DFT results

DFT (LDA) gives monoclinic ordered MoS0.5TeSe0.5 [Pm, monoclinic] (remark: doubtful: it includes the strain energy of another functional's geometry) an energy of mixing from Mo2STe3 and Mo2SSe3 in the Pm structure of -45.43 meV/atom.